Calculated properties

## Mg4Co6O13 (space group Fmm2)
PBE+U results
ΔH_f: -1.78 eV per atom

## Ga6Al2SbAs7 (space group P3m1)
MACE-MPA-0 (machine-learned potential) results
ΔH_f: -0.35 eV per atom

## InGaPAs (space group Cm)
LDA results
ΔH_f: -0.26 eV per atom

## Cd2CuO3 (space group Immm)
MACE-MPA-0 (machine-learned potential) results
ΔH_f: -0.92 eV per atom

## Cd2PbSSe2 (space group I-4m2)
PBE results
ΔH_f: -0.52 eV per atom

## TaVN (space group P4/nmm)
PBE results
ΔH_f: -0.86 eV per atom

## HfSiC2 (space group P63mc)
rVV10 results
remark: doubtful: it includes the strain energy of another functional's geometry
ΔH_f: -0.08 eV per atom

## Ge2Sc2Te5 (space group P-3m1)
rev-vdW-DF2 results
ΔH_f: -0.80 eV per atom